Compound  Space group  Case  Functional  Remark  E_surf [J/m²]  experiment
TiGeSi  No. 15  (001)-oriented surface, d_slab = 4.4 Å  GGA-PBE  -  1.51  -
NiAs-type chromium monotelluride  -  (10-10)-oriented surface, d_slab = 10.5 Å  r²SCAN  doubtful: it includes the strain energy of another functional's geometry  0.39  -
TiYGe  No. 129  (100)-oriented surface, d_slab = 10.0 Å  GGA-PBEsol  -  1.73  -
ordered In0.8Ga0.2As  No. 44  (100)-oriented surface, d_slab = 8.6 Å  PET-MAD-S 1.6+D3(BJ) (machine-learned potential)  -  0.69  -
Sn2Mg2As3  No. 160  (11-20)-oriented surface, d_slab = 6.1 Å  GGA-PBE  -  0.46  -
WC-type molybdenum phosphide  -  (11-20)-oriented surface, d_slab = 8.0 Å  GGA-PBE  doubtful: it includes the strain energy of another functional's geometry  2.50  -
rutile GeO2  P42/mnm  (110) surface, 9.4 Å film  r²SCAN  -  1.27  -
InBP2  No. 160  (11-20)-oriented surface, d_slab = 7.3 Å  PET-MAD-S 1.6 (machine-learned potential)  -  0.30  -
CSi2  C2/m  (010) surface, 4.8 Å film  Tersoff (force field)  -  1.62  -
AlGaInAs3  No. 44  (010)-oriented surface, d_slab = 6.2 Å  LDA  doubtful: it includes the strain energy of another functional's geometry  0.82  -
Ga3Sn  Cm  (010) surface, 10.5 Å film  PBE+D3(BJ)  doubtful: it includes the strain energy of another functional's geometry  0.50  -
AgCuAl3  P3m1  (11-20) surface, 4.2 Å film  PBE+D3(BJ)  -  1.22  -
aluminum monoxycarbide (Al2CO)  No. 187  (11-20)-oriented surface, d_slab = 5.2 Å  r²SCAN  doubtful: it includes the strain energy of another functional's geometry  1.48  -
ZnO  F-43m  (110) surface, 9.7 Å film  LDA  -  1.23  -
Co2Rh  No. 71  (010)-oriented surface, d_slab = 9.0 Å  LDA  doubtful: it includes the strain energy of another functional's geometry  3.00  -
Al2GaNP2  P3m1  (11-20) surface, 3.6 Å film  MS2  doubtful: it includes the strain energy of another functional's geometry  0.51  -
gallium(III) phosphide (GaP)  No. 166  (0001)-oriented surface, d_slab = 6.4 Å  LDA  doubtful: it includes the strain energy of another functional's geometry  1.24  GaP (zinc-blende, F-43m): surface energy = 1.9 J/m² ((110) face)
PtCu  R-3m  (10-11) surface, 6.9 Å film  LDA  -  2.24  -
ordered LiBiSe1.5S0.5  No. 44  (100)-oriented surface, d_slab = 8.4 Å  LDA  -  0.42  -
zincblende indium(III) antimonide  No. 216  (110)-oriented surface, d_slab = 14.1 Å  SevenNet-l3i5 (machine-learned potential)  -  0.28  -
B3 aluminum arsenide  -  (110)-oriented surface, d_slab = 4.1 Å  r2SCAN+rVV10  doubtful: it includes the strain energy of another functional's geometry  0.79  -
WMoSi4  Cmmm  (100) surface, 6.7 Å film  r²SCAN  -  2.36  -
MoW2Si6  No. 21  (001)-oriented surface, d_slab = 13.2 Å  SevenNet-0 (machine-learned potential)  -  1.09  -
Ni4Pd  No. 166  (10-11)-oriented surface, d_slab = 4.4 Å  MEAM (force field)  -  1.84  -